Calculated properties

* otherwise saturated H/Si(110) surface, reaction Si(SiH3)4(g) → Si(SiH3)3* + SiH3* (dissociative adsorption) at two bonded surface atoms (bare Si and bare Si), 1.25 nm² cell: r²SCAN+rVV10 surface-normal dipole of the simulation cell at the TS minus that of the surface before reaction (positive outwards) -0.10 e Å, Δμ⊥ of the cell (outward), products adsorbed relative to the surface before the step -0.05 e Å
* amorphous SiO2 surface with 1.4 free OH/nm², etch step (*O)SiF3 + HF(g) + NH3(g) → *OH + NH3(g) + SiF4(g) (HF breaking the last Si-O back bond, with NH3 as the proton's relay; once the site has reacted with 2 HF), at the Si that starts bonded to F at 1.56, F at 1.57, F at 1.58 and O at 1.59 Å, whose 1.59 Å bond breaks, 1.45 nm² cell: r²SCAN+rVV10 (remark: one patch of a glass that a learned potential made; one site of one small amorphous model; the surface is metastable, as it has a lower form) outward surface dipole change per cell from before to after the step, with any gas-phase product removed 0.29 e Å
* Si0.5Ge0.5(100)(2×1) with two H per dimer (one on each atom), etch step (*Ge)(*Si)(*SiH)GeH + HCl(g) → (*Ge)(*SiH)GeHCl + *SiH (HCl breaking the Ge-Si back bond), at the Ge that starts bonded to H at 1.54, Si at 2.40, Si at 2.46 and Ge at 2.44 Å, whose 2.40 Å bond breaks, 1.22 nm² cell: r²SCAN+rVV10 (remark: one random arrangement of the alloy) outward surface dipole change per cell from before to after the step, with any gas-phase product removed -0.22 e Å
* bare β-Si3N4(0001), reaction ZrCl4 → ZrCl3* + Cl* (dissociative adsorption), 1.50 nm² cell: r²SCAN+rVV10 (remark: other bonds change too) surface-normal dipole of the simulation cell at the TS minus that of the surface before reaction (positive outwards) -0.15 e Å
* bare Ge(111), with adatoms and rest atoms (2×2), etch step CH3Cl(g) → CH3 (on 1 Ge) + Cl (on 1 Ge) (CH3Cl breaking its C-Cl bond), 1.66 nm² cell: r²SCAN+rVV10 out-of-plane dipole change per cell at the transition state (relative to the surface before reaction, positive outwards) -0.05 e Å, q_Hirshfeld(reacting Ge, TS) 0.10 e, q_Hirshfeld(reacting C, TS) -0.06 e, q_Hirshfeld(reacting Cl, TS) -0.12 e, change in surface-normal dipole per cell with products adsorbed vs. the pre-reaction surface (outward positive) -0.20 e Å